Computed values

[PBEsol, with HSE06's band energies] Sr2MgO2Cl2 (I4/mmm), carriers: both: DOS effective mass m*_d of electrons with HSE06 band energies = 0.51 m₀, full-matrix-element hole mobility along the axis where it is largest = 7 cm²/(V s), μ_h ⊥ c (tetragonal, trigonal or hexagonal) = 7 cm²/(V s), c-axis hole mobility (tetragonal, trigonal or hexagonal crystal) = 0 cm²/(V s), hole mobility weighted by the density-of-states effective mass to the power 3/2 = 27 cm²/(V s), τ_m (holes) = 4 fs
[PBEsol, with HSE06's band energies] NaBeN (P4/nmm), carriers: electrons: DOS effective mass m*_d of electrons with HSE06 band energies = 0.56 m₀